{"compound": "Mo4Sc3N8", "space_group": "P63/mmc", "system": "(10-11) facet", "method": "DFT-r2SCAN", "surface energy γ [J/m^2]": 1.98}
{"compound": "NdKCl4", "space_group": "P4/mmm", "system": "(101) facet", "method": "r²SCAN+rVV10", "surface energy γ [J/m^2]": 0.21}
{"compound": "Sb8Te", "space_group": "C2/m", "system": "(20-3) facet", "method": "r²SCAN+rVV10", "work function Φ [eV]": 4.33}
{"compound": "In7Ag8Cs16BrCl48", "space_group": "I4/mmm", "method": "HSEsol", "formation energy from the elements [eV atom⁻¹]": -1.48}
{"compound": "Sn6Hg5Cu12BPSe18S5", "space_group": "P1", "method": "r²SCANh", "density [g/cc]": 6.16, "energy above the lowest-energy combination of other phases [meV per atom]": 50}
{"compound": "Ga6La", "space_group": "Cmcm", "system": "(010) facet", "method": "DFT-r2SCAN", "surface energy γ [J/m^2]": 0.68}
{"compound": "Ga3RbO5", "space_group": "P212121", "method": "DFT-r2SCAN", "mean atomic volume [Å3/atom]": 14.9}
{"compound": "SnPb7Cs8O12", "space_group": "P1", "system": "gap: G0W0", "method": "the Bethe-Salpeter equation (on r²SCAN's bands)", "BSE binding energy of the lowest singlet exciton [eV]": 0.896, "offset above S1 of the lowest singlet exciton that is not optically dark [meV]": 0.000, "exciton singlet–triplet splitting [meV]": 437.2}
{"compound": "AgLu23SrBa11O48", "space_group": "P1", "method": "DFT-r2SCAN", "mean atomic volume [Å3/atom]": 14.9}
{"compound": "Na12B3N7", "space_group": "P1", "method": "DFT-r2SCAN", "modulus of elasticity in shear [GPa]": 20, "modulus of elasticity in tension [GPa]": 52}
{"compound": "InZn5Cd4MgLiS12", "space_group": "P2/m", "system": "(001) facet, against: water", "method": "r²SCAN+rVV10", "semi-local DFT ionization potential (IP) [eV]": 7.00, "semilocal electron affinity χ = E_vac − EC [eV]": 4.93}
{"compound": "WMgCsN3", "space_group": "C2221", "method": "DFT-HSE06", "calculated Eg (direct) [eV]": 2.21}
{"compound": "BiLa3S2", "space_group": "P-3m1", "method": "r²SCAN+rVV10", "bulk modulus K [GPa]": 73}
{"compound": "NiV", "space_group": "Pmm2", "method": "DFT-r2SCAN", "formation energy from the elements [eV atom⁻¹]": -0.11}
{"compound": "Sr3C14O3", "space_group": "P-6", "method": "r²SCAN+rVV10", "density [g/cc]": 3.26, "energy above the lowest-energy combination of other phases [meV per atom]": 49, "E_coh [eV atom⁻¹]": 6.98, "N(EF) [per eV per atom]": 0.02}
{"compound": "Ca3Al2Te2O12", "space_group": "I41/acd", "system": "ion: Cu, by: interstitial, directions: 1", "method": "r²SCAN (on a learned potential's structures, which DFT didn't relax again where its forces were small, with any size correction from that potential's own relaxations)", "interstitial Cu migration barrier along the lowest-energy path [eV]": 4.06}
{"compound": "NbTa", "space_group": "P4/nmm", "system": "(101) facet", "method": "DFT-r2SCAN", "work function Φ [eV]": 3.97}
{"compound": "Sn4Na3KO4F12", "space_group": "Pmc21", "method": "DFT-HSE06", "mean atomic volume [Å3/atom]": 14.9}
{"compound": "WBe2O4N3F2", "space_group": "Cmc21", "method": "r²SCAN+rVV10", "mean atomic volume [Å3/atom]": 13.6}
{"compound": "Sr3Y8CrF32", "space_group": "Cm", "method": "r²SCAN0", "calculated VBM–CBM gap [eV]": 6.70}
{"compound": "BiLaO4", "space_group": "P21", "method": "DFT-r2SCAN", "formation energy from the elements [eV atom⁻¹]": -2.15}
{"compound": "Zr2O2SeS", "space_group": "P4/nmm", "method": "r²SCAN+rVV10", "density [g/cc]": 6.30, "energy above the lowest-energy combination of other phases [meV per atom]": 20, "E_coh [eV atom⁻¹]": 6.65}
{"compound": "TaAlBa2O6", "space_group": "P63mc", "method": "DFT-HSE06", "calculated Eg (direct) [eV]": 4.98, "calculated electronic band gap Eg with SOC included [eV]": 4.96, "density [g/cc]": 7.12, "energy above the lowest-energy combination of other phases [meV per atom]": 42}
{"compound": "Cu3Au-type SnPt3", "system": "(211) facet", "method": "DFT-r2SCAN", "surface energy γ [J/m^2]": 1.58}